Simulation summary

zinc silicon nitride (space group R-3m), (11-20) in-plane biaxial strain of +2% by mBJ -> computed smallest direct gap 3.871 eV